DFT results

sinoite (Si2N2O), Al-Al pair (Al_Si–Al_Si), in its lowest form at each charge
functional: HSE06
remark: the supercell may bias an open shell's anisotropy; a charge isn't stable at this strain; not checked against measurements
change in formation energy at a hydrostatic volume change of +1.5% (charge +1, Fermi level at the valence band top): -164 meV
change in formation energy at +2% biaxial strain in the (001) plane (charge +1, Fermi level at the valence band top): -389 meV
change in formation energy at +1% strain under uniaxial stress along [100] (charge +1, Fermi level at the valence band top): -80 meV